We ran DFT (r2SCAN) on S_Te (next to 4 Hg) in ordered Hg0.75Zn0.25Se0.5Te0.5 in Pm, #6 (substituted fraction x = 1/8) and found that its substitutional energy is -0.36 eV.
We ran N12 on Se_P (site 5 of 7) in Ga2Al5P7 in R3m, #160 (substituted fraction x = 1/21) (remark: doubtful: it includes the strain energy of another functional's geometry) and found that its substitutional energy is 0.89 eV.